First-principles data

DFT-r2SCAN gives the Zr-Ti-Sn compound ZrTiSn [No. 129] a site-resolved magnetic moment (Ti) of 0.88 Bohr magnetons. DFT-r2SCAN gives D019 Co3Pt a site-resolved magnetic moment (Co) of 2.05 Bohr magnetons and a site-resolved magnetic moment (Pt) of 0.35 Bohr magnetons. DFT-r2SCAN predicts that Ba2PuSbO6 [I4/m] has a site-resolved magnetic moment (Pu) of 4.33 Bohr magnetons. DFT-r2SCAN predicts that the W-Ni-Ir compound WNi2Ir2 [No. 12] has a site-resolved magnetic moment (Ni) of 0.27 Bohr magnetons and a site-resolved magnetic moment (Ir) of 0.11 Bohr magnetons. DFT-r2SCAN predicts that the Mo-Fe compound MoFe4 [No. 139] has a site-resolved magnetic moment (Mo) of -0.43 Bohr magnetons. r²SCAN+rVV10 predicts that C18H20CuN2O10S2 [P-1] has a site-resolved magnetic moment (N) of 0.05 Bohr magnetons and a site-resolved magnetic moment (Cu) of 0.65 Bohr magnetons. DFT-r2SCAN gives the Sr-La-Mg compound SrLa14Mg [No. 123] a site-resolved magnetic moment (Sr) of 0.06 Bohr magnetons. DFT-r2SCAN gives LaScRuO6 [P312] a site-resolved magnetic moment (Ru) of 1.13 Bohr magnetons and a site-resolved magnetic moment (O) of 0.06 Bohr magnetons. r²SCAN+U+rVV10 predicts that VCl2F2 [P2/c] has a site-resolved magnetic moment (V) of 0.86 Bohr magnetons and a site-resolved magnetic moment (Cl) of -0.03 Bohr magnetons. DFT-r2SCAN gives the Cr-Mn-Ni compound CrMnNi6 [No. 123] a site-resolved magnetic moment (Cr) of 2.30 Bohr magnetons and a site-resolved magnetic moment (Mn) of 3.57 Bohr magnetons. DFT-r2SCAN gives RhPt12Sb3 (rhodium platinum antimonide) [No. 123] a site-resolved magnetic moment (Rh) of 0.76 Bohr magnetons. DFT-r2SCAN predicts that MnCr2GeS6 [R3] has a site-resolved magnetic moment (Mn) of -4.12 Bohr magnetons.